Computed values

tin-doped GaAs (F-43m) with a dopant concentration of 6.9×10²⁰ atoms/cm³ (3.12% of the gallium replaced) (neutral dopants arranged periodically, fixed undoped r2SCAN cell, without spin-orbit interaction) was studied in LAK on r2SCAN geometries (remark: the same calculation in HSE06 missed its lab check), where its calculated change in the band gap (undoped host with as many electrons in jellium) equals -0.007 eV.